First-principles data

formula & symmetry & system & experiment & functional & result \\
\hline
Hf4Pt4InGaSb2 & I-4 & - & - & PBEsol & onset of the high-absorption region (α ≥ 10/μm) 1.776 eV; reflectance (589 nm) 51.30 %; refractive index n (λ = 589 nm) 5.678; k (589 nm) 1.429; refractive index n (λ = 193 nm) 1.987; k (193 nm) 2.689 \\
Ba5Bi2OSe & P4/mmm & - & - & HSE06 & onset of the high-absorption region (α ≥ 10/μm) 1.908 eV; reflectance (589 nm) 29.56 %; refractive index n (λ = 589 nm) 3.212; k (589 nm) 0.706; refractive index n (λ = 193 nm) 1.424; k (193 nm) 1.364 \\
HfSiC$_{2}$ & R3m & +2.25% uniaxial strain along [0001] & - & mTASK & onset of the high-absorption region (α ≥ 10/μm) 2.471 eV; reflectance (589 nm) 28.48 %; refractive index n (λ = 589 nm) 3.280; k (589 nm) 0.167; refractive index n (λ = 193 nm) 2.307; k (193 nm) 1.757 \\
Ac$_{2}$HfN$_{2}$Te$_{2}$ & I4/mmm & - & - & WC & onset of the high-absorption region (α ≥ 10/μm) 1.813 eV; reflectance (589 nm) 36.26 %; refractive index n (λ = 589 nm) 3.856; k (589 nm) 0.785; refractive index n (λ = 193 nm) 1.740; k (193 nm) 2.163 \\
Ge$_{2}$SiN$_{4}$ & I$\bar{4}$2d & - & - & GW (G₀W₀@r2SCAN) & onset of the high-absorption region (α ≥ 10/μm) 6.062 eV; reflectance (589 nm) 12.83 %; refractive index n (λ = 589 nm) 2.116; k (589 nm) 0.000; refractive index n (λ = 193 nm) 2.580; k (193 nm) 0.209 \\
ordered Mg$_{0.5}$Zn$_{0.5}$GaAlO$_{4}$ & Imm2 & -1.5% biaxial strain in the (001) plane & - & PBEsol & onset of the high-absorption region (α ≥ 10/μm) 4.688 eV; reflectance (589 nm) 10.26 %; refractive index n (λ = 589 nm) 1.942; k (589 nm) 0.000; refractive index n (λ = 193 nm) 2.106; k (193 nm) 0.351 \\
Sr$_{4}$Zr$_{3}$O$_{10}$ & I4/mmm & - & - & mBJ & onset of the high-absorption region (α ≥ 10/μm) 5.186 eV; reflectance (589 nm) 10.40 %; refractive index n (λ = 589 nm) 1.952; k (589 nm) 0.000; refractive index n (λ = 193 nm) 2.507; k (193 nm) 0.800 \\
CdSnSi$_{2}$O$_{7}$ & C2 & - & - & v2-sregTM & onset of the high-absorption region (α ≥ 10/μm) 5.043 eV; reflectance (589 nm) 8.724 %; refractive index n (λ = 589 nm) 1.838; k (589 nm) 0.000; refractive index n (λ = 193 nm) 1.943; k (193 nm) 0.377 \\
Lu$_{2}$O$_{3}$ & Cmcm & - & Lu2O3 (Ia-3): refractive index = 1.9 & r2SCAN & onset of the high-absorption region (α ≥ 10/μm) 4.376 eV; reflectance (589 nm) 13.43 %; refractive index n (λ = 589 nm) 2.157; k (589 nm) 0.000; refractive index n (λ = 193 nm) 2.599; k (193 nm) 0.438 \\
SnGe3Se3Te & Amm2 & - & - & HSE06 & onset of the high-absorption region (α ≥ 10/μm) 1.149 eV; reflectance (589 nm) 61.89 %; refractive index n (λ = 589 nm) 5.392; k (589 nm) 3.967; refractive index n (λ = 193 nm) 1.242; k (193 nm) 1.857 \\
K$_{2}$GeBr$_{6}$ & I4/m & - & - & PBEsol & onset of the high-absorption region (α ≥ 10/μm) 1.929 eV; reflectance (589 nm) 16.27 %; refractive index n (λ = 589 nm) 2.151; k (589 nm) 0.590; refractive index n (λ = 193 nm) 2.131; k (193 nm) 1.217 \\
ordered Sn$_{0.75}$Ge$_{0.25}$Te & P2/c & - & - & r2SCAN & onset of the high-absorption region (α ≥ 10/μm) 0.784 eV; reflectance (589 nm) 71.21 %; refractive index n (λ = 589 nm) 3.359; k (589 nm) 5.260; k (193 nm) 1.669 \\